Crystal & Space group & System & Functional & Remark & Result \\
\hline
clean ruthenium (0001) surface & - & reaction BuNH2 → C4H10N* + H* (by N-H scission; BuNH2 = butylamine), lateral cell area 1.01 nm², under 10 Pa of gas & transition-state theory on r²SCAN+rVV10 & this method missed its lab check on sticking probabilities; assumes that the H is carried off; with estimated vibrations & log10 of the net rate per site in s⁻¹ at 150 °C, ignoring competing reactions -0.5; log10 of the net rate per site in s⁻¹ at 250 °C, ignoring competing reactions 2.0; log10 of the net rate per site in s⁻¹ at 350 °C, ignoring competing reactions 3.6; log10 of the net rate per site in s⁻¹ at 450 °C, ignoring competing reactions 3.6 \\
free-standing (0001) film of 4 cation layers cut from layered hexagonal (P63/mmc) GaN & - & 3.3 x 3.3 x 4.7 Å reference cell for hkl, uncovered surfaces & one-shot HSE06 on r²SCAN+rVV10 orbitals and geometries & not checked against measurements & E_surf (mean of both faces) 0.32 J/m²; E_rel (ref. bulk WZ, P63mc) 588.8 meV per cation; energy of the crystal that it was cut from relative to the bulk wurtzite (P63mc) phase 494.8 meV per cation \\
amorphous Ta2O5 with 4.7 OH/nm² & - & reaction O-H* + RuCpEt(CO)2 → O-Ru(C5H5)(CO)2* + C2H6 (RuCpEt(CO)2 = dicarbonyl(cyclopentadienyl)(ethyl)ruthenium), lateral cell area 1.27 nm², under 10 Pa of gas & transition-state theory on HSE06-D3(BJ)//r²SCAN+rVV10 & r2SCAN+rVV10 missed its lab check on sticking probabilities; one patch of a glass that a learned potential made; the slab has a lower form & Ea(from adsorbed state, 250 °C) in the Arrhenius rate law 1.05 eV; log10 of the surface reaction rate constant relative to the adsorbed state, k in s⁻¹, T = 250 °C 2.5; log10(k_rev/s⁻¹) at 250 °C -2.5; log10 of the fraction of impinging molecules that react at 250 °C -4.0 \\
the gas-phase dissociative electron attachment e⁻ + AlH(OH)2 → Al(OH)2⁻ + H & - & - & r²SCAN-D4//ωB97X-D3(BJ) & not checked against measurements & minimum energy thermochemically required for the reaction at 0 K 2.24 eV \\
pair of neutral N and W atoms in vacuum & - & lowest-energy state found, with respect to the isolated atoms & scalar-relativistic PBE0 & not checked against measurements & interaction energy at a separation of 0.5 Å 771.0 eV; interaction energy at a separation of 0.6 Å 424.1 eV; interaction energy at a separation of 0.7 Å 238.3 eV \\
Br substitutional at the S site of freestanding single-layer 1T-ZrS2 & - & - & rev-vdW-DF2 & depends on the cell's size; not checked against measurements & formation energy of the neutral defect relative to solid Br and α-S 0.08 eV \\
zinc-blende GaAs & F-43m, #216 & As-on-Ga antisite defect, minimum-energy configuration at every charge state & HSE06 & - & principal value of the isotropic elastic dipole tensor, P, for q = +1 and EF = E_VBM (positive = expansive) 3.7 eV \\
gas-phase reaction GaH2(NiPr2) → GaH + HNiPr2 & - & - & ωB97M-V//PBE0-D3(BJ) & not checked against measurements & reaction enthalpy at 298 K 100.7 kJ/mol; ΔrG (298 K, 1 bar) 54 kJ/mol; ΔrG (500 K, 1 bar) 23 kJ/mol; ΔrG (700 K, 1 bar) -8 kJ/mol \\
hydroxylated bixbyite In2O3(111) slab with 3.4 OH_br per nm² plus 1.1 adsorbed HCl per nm² & - & reaction HCl(g) → HCl(surface, split or whole), cell area 1.78 nm² & RPBE//r²SCAN+rVV10 & not checked against measurements; a rebuilt layer, which a real surface needn't reach & cumulative average reaction energy up to this coverage, starting from zero -1.33 eV; average reaction energy from 0.6 per nm² to this coverage -1.28 eV \\
amorphous gallium zinc oxide with an atomic Ga:Zn ratio of 1:5 & - & Zn atom (bonded to 3 O; to 4 O without the defect; 1.92 Å from the defect) at an O vacancy (charge 0; the missing O was bonded to 4 Zn; nearest metals Zn at 1.4 Å, Zn at 1.9 Å, Zn at 1.9 Å, Ga at 3.3 Å and Zn at 3.5 Å) & r2SCAN & not checked against measurements; a learned potential made the glass; with the core hole its sign may differ & ΔEB(Zn 1s, initial state) with respect to the pristine-film Zn average 0.43 eV; ΔEB(Zn 1s, initial state) with respect to the same site in the defect-free cell 0.55 eV \\
rutile SnO2 & P4_2/mnm, #136 & N–Nb complex (N_O–Nb_Sn), charge 0, atom: Sn with 5 O at 2.05 to 2.08 Å and 1 N at 2.08 Å, 2.1 Å from the defect & r²SCAN ΔSCF & such values missed their lab check, which had only other elements & change in tin 3d binding energy from its perfect-crystal value -0.22 eV; initial-state term of ΔEB(Sn 3d) (defective minus perfect crystal) -0.11 eV; screening contribution to the Sn 3d binding-energy shift with respect to the pristine crystal -0.11 eV \\
one Au atom on free-standing monolayer h-BN with a single B vacancy whose 3 rim atoms are replaced by O & - & transition state for permeation through the layer & r²SCAN+rVV10 & - & sheet deformation energy 6.50 eV \\